Calculations on the model's 24 In atoms bonded to four As in the In0.5Ga0.5As in a stack of commensurately strained In0.5Al0.5As on (001) In0.5Ga0.5As with PBEsol on HSE06 geometries (remark: atoms' shifts narrowly missed their lab check; one small model of the interface; the alloy is an ordered stand-in) yield a mean initial-state In 3d binding energy shift relative to the average in the In0.5Ga0.5As interior of 0.00 eV, a minimum In 3d binding-energy shift in the initial-state approximation, referenced to the mean line inside the In0.5Ga0.5As of 0.00 eV and a max. initial-state In 3d CLS (vs. In0.5Ga0.5As-interior average) of 0.01 eV. With PBEsol on HSE06 geometries, we obtain for the model's 16 In atoms bonded to two As and two P in the InP in a stack of commensurately strained In0.5Ga0.5As on (001) InP (remark: atoms' shifts narrowly missed their lab check; one small model of the interface; the alloy is an ordered stand-in; includes this model's interface dipole) a mean initial-state In 3d binding energy shift relative to the average in the In0.5Ga0.5As interior of 0.04 eV, a minimum In 3d binding-energy shift in the initial-state approximation, referenced to the mean line inside the In0.5Ga0.5As of 0.02 eV and a max. initial-state In 3d CLS (vs. In0.5Ga0.5As-interior average) of 0.05 eV.